Simulation summary

FeCoSn2 (P2_1) | GGA-PBEsol | DOS near E_F (about ±0.2 eV) 0.677 states/eV per atom | spin polarization around the Fermi energy -48.64 % | largest local spin magnetic moment μ_spin 1.402 μB